Q: What does PBE0-D3(BJ) give for the gas-phase reaction Nb(NtBu)Cl3 → Nb(NtBu)Cl2 + Cl?
A: The r(Nb-Cl), leaving ligand, reactant geometry is 2.295 Å, the Σ(Wiberg-Mayer bond orders) to the leaving ligand is 0.92, the reciprocal of the compliance constant of the bond that breaks is 246 N/m, the atoms-in-molecules (AIM) charge on the leaving ligand in the reactant is -0.58 e and the vertical bond dissociation energy, electronic energy only is 470 kJ mol⁻¹.

Task: estimate the PBEsol (partly with r2SCAN force constants) + T-matrix result for O on C's site in 4H-SiC (space group P63mc) (4H polytype, hexagonal (h) C site, charge +1, 1 unpaired electron) (remark: not checked against measurements; the defect's scattering is probably a little low; a weak resonance can come from the cell's size; leaves out scattering by the defect's spin or reorientation; from a small supercell, whose images affect the defect strongly).
Answer: phonon-scattering resonance frequency f_res 5.2 THz